DFT results

cubic PbSe(100)/orthorhombic InI(010) was studied in r²SCAN+rVV10, where its work of separation equals 0.395 J/m², its shortest distance across equals 3.39 Å and its interface dipole equals -0.0658 eV.

Within r²SCAN+rVV10, cubic SrO(100)/tetragonal Pb2ZrTiO6(110) [perovskite (100)] is found to have a work of separation of 1.15 J/m², a shortest distance across of 1.94 Å and an interface dipole of -2.30 eV.

Within an estimate of the branch point (r²SCAN+rVV10), Cd16O3S13 (P-4m2) is found to have a height of the branch point above the valence-band top of 1.49 eV.

cubic BaF2(110) grown on orthorhombic BaPdS2(110) was studied in r²SCAN+rVV10 with HSE06 band edges, where its valence offset (film less substrate) equals -5.25 eV and its conduction offset (film less substrate) equals 2.39 eV.

CrSi2-type NbGe2(10-10)/cubic AlAs(110) was studied in r²SCAN+rVV10, where its shortest distance across equals 2.47 Å and its interface dipole equals -0.887 eV.

Within r²SCAN+rVV10 with HSE06 band edges, trigonal ZrSe2(0001) grown on trigonal ZrS2(0001) is found to have a valence offset (film less substrate) of 1.08 eV and a conduction offset (film less substrate) of 0.260 eV.

Within r²SCAN+rVV10, Fm-3m NaF(100) on P-421m BaTe3(100) is found to have a work of separation of 0.137 J/m², a shortest distance across of 3.14 Å and an interface dipole of -0.314 eV.

P42/mnm SnO2(101) on Pnnm RuSb2(010), fit 3 was studied in r²SCAN+rVV10 with HSE06 band edges, where its valence offset (film less substrate) equals -2.63 eV and its conduction offset (film less substrate) equals -0.301 eV.